Li2BaHfSi2O8 (P-3) / DFT-HSE06 / calculated band gap 6.70 eV
Br6 Mg2 Th1 (P3m1) / DFT-HSE06 / calculated band gap 0.68 eV
Cs2 F6 Ge1 (Fm-3m) / PBE0 / calculated band gap 9.40 eV
Al1 Li1 O2 (Pna21) / DFT-HSE06 / calculated band gap 6.89 eV
As1 Bi1 Sn1 Te1 (R-3m) / DFT-HSE06 / calculated band gap 0.00 eV
C2 Mo1 Sc1 (P-6m2) / DFT-r2SCAN / calculated band gap 0.00 eV
defect chalcopyrite HgIn2Te4 / HSEsol / calculated band gap 1.28 eV; vs experiment: band gap = 0.86 eV (defect chalcopyrite (uncertain), 298 K)
F4 K1 Sm1 (Pnma) / r2SCAN0 (remark: 4f levels left out) / calculated band gap 10.84 eV
MgBr2·2H2O (C2/m) / DFT-PBE / calculated band gap 4.41 eV
Ba1 Cd1 O1 S1 (Cmcm) / DFT-HSE06 / calculated band gap 2.78 eV
RaBa2Mn2O8 (R-3m) / DFT-PBEsol / calculated band gap 1.23 eV
Al1 Cu1 Mg2 Se4 (I-42m) / DFT-HSE06 / calculated band gap 2.72 eV
Cr2 O6 V1 (C2/m) / r2SCAN+U / calculated band gap 0.00 eV
F6 Hg2 Pb1 (I4/mmm) / DFT-HSE06 / calculated band gap 2.58 eV
Ge4 Y3 (Cmcm), spin-restricted / DFT-PBE / calculated band gap 0.00 eV
As2 Cd1 Li2 (P63mc) / DFT-HSE06 / calculated band gap 0.00 eV